- rhombohedral InLaS2 (space group R-3m), at 1 GPa: AM05 me* 1.15 mₑ
- K2NiF4-type dicalcium germanate, under biaxial strain of +1.5% in the (100) plane: TASK me* 0.48 mₑ
- Cs3SF (space group Pm-3m): r2SCAN me* 0.30 mₑ
- NaLaTi2O6 (space group P4/mmm): LDA me* 0.56 mₑ